An Au substitutional on Si (AuSi) in β-Si3N4 (charge -1, atom: N with 2 Si at 1.65 Å and 1 Au at 2.22 Å, 2.2 Å from the defect) was studied in r2SCAN ΔSCF (remark: such values missed their lab check; the ground state's spin is unsure), where its N 1s BE shift referenced to the same crystallographic site in the pristine host equals -2.36 eV, its ΔEB(N 1s) relative to the perfect-crystal N site average equals -2.26 eV, its initial-state term of ΔEB(N 1s) (defective minus perfect crystal, same site) equals -1.74 eV and its final-state relaxation contribution to the N 1s BE shift from the perfect-lattice value at the same site equals -0.62 eV.
Within DFT (r2SCAN), a H–Sn defect pair (H_{i}–Sn_{Hf}) in monoclinic HfO2 (charge -1, C1 symmetry, local vibrational mode: the 3rd highest of 3) is found to have a fractional contribution of the defect's hydrogen atom to the kinetic energy of the mode of 0.75, a mode kinetic energy fraction on O at 2.13 Å from the defect's H of 0.10 and a mode kinetic energy fraction on O at 2.29 Å from the defect's H of 0.08.
an isolated Be⁰–Kr⁰ atom pair (lowest-energy electronic state found) was studied in scalar-relativistic r2SCAN, where its excitation energy from the lowest to the next electron configuration found at 0.1 Å equals 0.54 eV, its excitation energy from the lowest to the next electron configuration found at 0.125 Å equals 0.70 eV, its excitation energy from the lowest to the next electron configuration found at 0.15 Å equals 0.61 eV, its excitation energy from the lowest to the next electron configuration found at 0.2 Å equals 0.24 eV, its excitation energy from the lowest to the next electron configuration found at 0.25 Å equals 0.02 eV and its excitation energy from the lowest to the next electron configuration found at 0.3 Å equals 0.04 eV.
An In atom (bonded to 6 O at 2.07 to 2.31 Å) in a-InGaZnO4 cooled at a rate of 3 × 10¹² K/s (quenched structure 2, no defects) was studied in HSE06 on r2SCAN geometries (remark: such values missed their lab check, which had only other elements; a learned potential made the glass), where its nuclear quadrupole interaction constant C_Q(¹¹⁵In) equals -244 MHz.
ZrSi2-type HfSi2 was studied in r2SCAN + Boltzmann transport (remark: this method missed its lab check), where its λa at 295 K, electron mean free path from (ρλ)_a/ρph,a equals 14.3 nm, its electron mean free path λ along b at 295 K, from the ρλ product and the phonon-limited resistivity equals 11.3 nm, its c-axis electron mean free path at 295 K, ρλ/ρph equals 14.1 nm, its electron mean free path along [100], weighted by contribution to the current, at 295 K equals 16.0 nm, its current-weighted electron mean free path along the b axis at 295 K equals 12.2 nm and its λe along c (current-weighted, T = 295 K) equals 15.5 nm.
Nb- and N-doped o-ZrO2 (Pca2₁), Nb on 3.12% of cation sites and N on 1.56% of anion sites (zero external stress, one Zr31NbO63N SQS supercell, one domain, index 1 for the long axis and 3 for the polar axis, pointing along P relative to fluorite) was studied in DFT-PBEsol (remark: not checked against measurements), where its elastic stiffness constant C44 equals 81 GPa, its elastic stiffness constant C55 equals 84 GPa and its elastic stiffness constant C66 equals 120 GPa.
(0001) cleavage through a layer of substitutional Al on Ru sites in Ru in P6_3/mmc (1 Al per 4 primitive in-plane unit cells (planar density 3.95 × 10¹⁴ cm⁻²), electrically neutral cell, fracture plane between layers initially 2.13 Å apart) was studied in r2SCAN+rVV10 on r2SCAN geometries (remark: the same calculation in r2SCAN missed its lab check), where its segregation energy per Al atom from the bulk to the relaxed fracture surface (negative for an embrittler) equals -0.94 eV and its relative change in relaxed work of separation with respect to the pure crystal equals -9.1 %.
A Cl atom (bonded to B) of intact adsorbed BCl3 on adsorbate-free Ir(111) (θ = 0.98 nm⁻²) was studied in r2SCAN ΔSCF on r2SCAN+rVV10 geometries (remark: its lab check passed, but had no case like this; at best metastable, as a reacted form is lower), where its chlorine 2p3/2 electron binding energy below the Fermi level after calibration against a single experimental peak equals 198.47 eV.
polar orthorhombic (Pca21) HfO2 with Sc on 6.25% of the cation sites and Nb on 6.25% of the cation sites (stress-free, one quasi-random Hf28Sc2Nb2O64 cell, uniform polarization reversal with the polar and spacer layers swapping roles) was studied in r2SCAN+rVV10 (remark: not checked against measurements; another path to the same state is lower), where its polarization switching barrier equals 83.8 meV per formula unit.
Interstitial Al (Al_{i}) in BN in F-43m (q = +3, n_def = 1 × 10²⁰ cm⁻³, no scattering by free carriers) was studied in r2SCAN + T-matrix and Boltzmann transport (remark: this method missed its lab check on dopants that give free carriers; the defect's scattering is probably a little low), where its lattice thermal conductivity reduction at room temperature equals 65 % and its additional thermal resistivity at room temperature equals 2.2 m K/kW.
an N DB with three Ga back bonds near the SiO2/GaN interfaces on the polar faces (defect 1.1 Å deep in GaN from SiO2/GaN interface 2, (000-1) N face, EF − EV = 0 in GaN, vs. molecular H2) was studied in hybrid DFT (HSE06) (remark: one site in one model; not checked against measurements), where its defect formation energy with the hydrogen-passivated site as the starting structure, charge 0 equals 2.71 eV and its defect formation energy with the hydrogen-passivated site as the starting structure, charge -1 equals 4.42 eV.
WCl6/anatase-TiO2(101), clean surface (0.86 intact molecules per nm²) was studied in r2SCAN+rVV10 (remark: not checked against measurements; at best metastable, as a reacted form is lower in r2SCAN+rVV10), where its binding energy to the surface (negative if bound) equals -0.79 eV.